First-principles data

compound & space group & method & remark & formation enthalpy [eV/atom] \\
\hline
ordered HfSnS$_{1.5}$Se$_{2.5}$ & No. 6 & LDA & doubtful: it includes the strain energy of another functional's geometry & -0.86 \\